Within DFT (r2SCAN), substitutional silver on the palladium site in Sr₆PdNi intermetallic (P-31c, trigonal) (1/4 substitution) is found to have a unit-cell parameter a of 7.417 angstrom, a unit-cell parameter c of 14.36 angstrom, an average of the 6 shortest interatomic distances from the doping site of 3.169 angstrom and a ΔV_atom/V_atom of 1.100 %.
Within r2SCAN+SOC, a neutral nitrogen vacancy (next to 3 Al, 2 Sc and 1 Y) in yttrium scandium aluminum nitride YSc₃Al₂N₆ (C2/m, monoclinic) (36-atom cell, chemical potentials of the pure elements) (remark: doubtful: it includes the strain energy of another functional's geometry) is found to have an E_form of 3.8 eV.
A neutral platinum vacancy (next to 6 Se) in platinum selenide Pt₃Se₄ (R-3m, rhombohedral) (supercell of 28 atoms) was studied in rVV10, where its DOS within ~0.4 eV of EF equals 0.509 states/eV per atom.
NbWMo₄ intermetallic (Cmm2, orthorhombic) was studied in DFT (r2SCAN), where its DOS within ~0.2 eV of EF equals 0.472 states/eV per atom.
A neutral rhodium-on-tin antisite defect in Rh₂PtSn intermetallic (P4/mmm, tetragonal) (supercell of 32 atoms) was studied in MS-PBEl, where its DOS within ~0.4 eV of EF equals 0.849 states/eV per atom.
Within r2SCAN+D3(BJ)-ATM, the (001) surface of CuI2Br (P21/m) (10.3 Å film) is found to have a surface energy of 0.2 J/m2.
The (100) surface of Pb₇S₃Se₄ (C2/m, monoclinic) (8.6 Å thick film) was studied in TM, where its calculated minimum vertical band gap equals 0.565 eV.
Hf substituting for Zr (8-fold site) in Zr5Ge3N (P63/mcm) (10% Hf) was studied in DFT (r2SCAN), where its DOS within ~0.4 eV of EF equals 0.424 states/eV per atom.
Within DFT (PBEsol), CrIr₂Rh intermetallic (I4/mmm, tetragonal) is found to have a DOS within ~0.4 eV of EF of 1.026 states/eV per atom, a spin polarisation of the electronic states near the Fermi level of 13.82 % and a largest local magnetic moment (spin contribution) of 1.164 μB.
The (110) surface of BaSr₂Zn intermetallic (P4/mmm, tetragonal) (5.6 Å thick film) was studied in SOGGA (remark: doubtful: it includes the strain energy of another functional's geometry), where its surface energy equals 0.4 J/m2.
Al substituting for Si (site 4 of 7) in SnSi7 (Pmm2) (1 in 28) was studied in BLYP (remark: doubtful: it includes the strain energy of another functional's geometry), where its substitution energy equals -0.2 eV.
Within DFT (PBEsol), ZrSc₂Pt₃Zn₃ intermetallic (Amm2, orthorhombic) is found to have a compression modulus of 132 GPa.